According to MACE-MPA-0 (machine-learned potential), tantalum oxide (Ta$_2$O$_5$) (space group Pmmn, no. 59) (remark: doubtful) has a ΔE (vs. I4/mmm phase) of -124.2 meV atom⁻¹.
At the MACE-MPA-0 (machine-learned potential) level, niobium oxide (Nb$_2$O$_5$) (space group P2/m, no. 10) (remark: doubtful) shows a ΔE (vs. I4/mmm phase) of -120.2 meV atom⁻¹.